With DFT (PBEsol), we obtain for GaIn2N3 [P-4m2] an incompressibility of 150 GPa. With optPBE-vdW, we obtain for I2La2Sn [R-3m] an incompressibility of 20 GPa. With MACE-MPA-0 (machine-learned potential), we obtain for GePtSiY [Cm] an incompressibility of 110 GPa. Calculations on Ta4V5 [P-3m1] with DFT (PBEsol) yield an incompressibility of 200 GPa. With DFT (PBEsol), we obtain for FeMn2TiO6 [R3] (remark: doubtful: differences from other cells or methods may come from unequal k-meshes, smearings or other settings) an incompressibility of 176 GPa. With PET-OMat-S (machine-learned potential), we obtain for BGaP2 [R3m] an incompressibility of 104 GPa. With DFT (PBEsol), we obtain for CaHMgP [R-3m] an incompressibility of 53 GPa. With DFT (PBEsol), we obtain for In4AlAs4Sb [Imm2] an incompressibility of 55 GPa. In experiments on As (R-3m), the bulk modulus is 59 GPa. With DFT-LDA, we obtain for simple cubic As (remark: doubtful) an incompressibility of 92 GPa. Calculations on BiCaCu [Pnma] with SOGGA yield an incompressibility of 57 GPa. Calculations on Na2Sb2Th [P-3m1] with HSE06 hybrid DFT yield an incompressibility of 38 GPa. With DFT (PBEsol), we obtain for BrHSeSr [P63mc] an incompressibility of 20 GPa.